DFT results

At the r2SCAN meta-GGA level, B on Si's site next to Se on Si's site in diamond cubic Si in Fd-3m (in its lowest form at each charge) shows a relaxation volume (charge 0) of -10.8 Å³, a slope of the formation energy with tensile biaxial strain in the (001) plane (charge 0) of 83 meV/%, a slope of the formation energy with tensile strain under uniaxial stress along [110] (charge 0, minimum over orientations) of 25 meV/% and a slope of the formation energy with tensile strain under uniaxial stress along [110] (charge 0, maximum over orientations) of 53 meV/%.
At the DD-r²SCAN level, nitrogen substituting for oxygen adjacent to magnesium substituting for silicon in alpha-quartz SiO₂ in P3₂21 (in its lowest form at each charge) (remark: not checked against measurements) shows a relaxation volume (charge +2, Fermi level at the valence band top) of 5.4 Å³ and a relaxation volume (charge +2, Fermi level at the conduction band bottom) of 46.7 Å³.
At the r2SCAN meta-GGA level, a nitrogen self-interstitial adjacent to scandium substituting for aluminum in 2H-AlN (in its lowest form at each charge) (remark: not checked against measurements) shows a relaxation volume (charge 0) of 16.2 Å³, a slope of the formation energy with tensile biaxial strain in the (001) plane (charge 0) of -427 meV/%, a slope of the formation energy with tensile strain under uniaxial stress along [100] (charge 0, minimum over orientations) of -193 meV/% and a slope of the formation energy with tensile strain under uniaxial stress along [100] (charge 0, maximum over orientations) of -132 meV/%.
At the HSE06 hybrid DFT level, Cl on O's site next to a vacancy of O in cubic Y2O3 in Ia-3 (in the lowest form on its migration path) (remark: a rival form or path lies close; not checked against measurements) shows a relaxation volume (charge +1, Fermi level at the valence band top) of 14.2 Å³ and a relaxation volume (charge +1, Fermi level at the conduction band bottom) of 18.9 Å³.
At the r2SCAN meta-GGA level, Ta on Hf's site next to interstitial H in monoclinic HfO2 in P21/c (in its lowest form at each charge) (remark: the pair may not be bound; not checked against measurements) shows a relaxation volume (charge +2, Fermi level at the valence band top) of -3.7 Å³, a relaxation volume (charge +2, Fermi level at the conduction band bottom) of -2.0 Å³, a slope of the formation energy with tensile biaxial strain in the (001) plane (charge +2, Fermi level at the valence band top) of 47 meV/% and a slope of the formation energy with tensile strain under uniaxial stress along [100] (charge +2, Fermi level at the valence band top) of 82 meV/%.
According to r2SCAN meta-GGA, scandium substituting for silicon adjacent to fluorine substituting for carbon in 4H-SiC in P6₃mc (in its lowest form at each charge) (remark: not checked against measurements) has a relaxation volume (charge +1, Fermi level at the valence band top) of 11.4 Å³, a relaxation volume (charge +1, Fermi level at the conduction band bottom) of 11.7 Å³, a slope of the formation energy with tensile biaxial strain in the (001) plane (charge +1, Fermi level at the valence band top) of -324 meV/%, a slope of the formation energy with tensile strain under uniaxial stress along [100] (charge +1, Fermi level at the valence band top, minimum over orientations) of -142 meV/% and a slope of the formation energy with tensile strain under uniaxial stress along [100] (charge +1, Fermi level at the valence band top, maximum over orientations) of -104 meV/%.
At the r2SCAN meta-GGA level, yttrium substituting for aluminum adjacent to yttrium substituting for aluminum in α-Al₂O₃ in R3̄c (in its lowest form at each charge) (remark: not checked against measurements) shows a relaxation volume (charge -1, Fermi level at the valence band top) of 29.1 Å³ and a relaxation volume (charge -1, Fermi level at the conduction band bottom) of 21.1 Å³.